Simulation summary

Within PET-OMAD-S (machine-learned potential), ordered Mg0.5Hg0.5S [Pmc21] is found to have a lowest optical phonon at the zone centre (negative if imaginary) of 21.20 cm⁻¹, a mean lattice thermal conductivity at 300 K of 1.428 W/(m K) and a mean lattice thermal conductivity at 300 K with a single isotope of each element of 1.444 W/(m K).
Within GGA-PBEsol, La2Rh3Ge [R-3m] (biaxially strained by -1.5% in the (0001) plane) is found to have a lowest optical phonon at the zone centre (negative if imaginary) of 75.32 cm⁻¹.
CuIn2 [I4/mcm] (on the lattice of AuIn2) was studied in GGA-PBEsol, where its lowest optical phonon at the zone centre (negative if imaginary) equals 37.91 cm⁻¹.
Within r²SCAN, δ-WN [P-6m2] (+1.5% [0001]/[1-100] shear strain) is found to have a lowest optical phonon at the zone centre (negative if imaginary) of 452.3 cm⁻¹.
Hf2Ir [I4/mcm] was studied in GAM, where its lowest optical phonon at the zone centre (negative if imaginary) equals 76.41 cm⁻¹.
Within GGA-PBEsol, Ga2AlSbAs2 [Cm] is found to have a lowest optical phonon at the zone centre (negative if imaginary) of 62.79 cm⁻¹, a mean lattice thermal conductivity at 300 K of 21.45 W/(m K) and a mean lattice thermal conductivity at 300 K with a single isotope of each element of 21.78 W/(m K).
SnSbO2I [I4mm] was studied in SevenNet-0 (machine-learned potential), where its lowest optical phonon at the zone centre (negative if imaginary) equals 21.30 cm⁻¹.
Within GGA-PBEsol, CsKNa2S2 [P4mm] is found to have a lowest optical phonon at the zone centre (negative if imaginary) of 70.37 cm⁻¹, a mean electronic relative permittivity of 3.821, a long-wavelength refractive index (mean over directions) of 1.955 and a birefringence (extraordinary less ordinary index) of 0.007.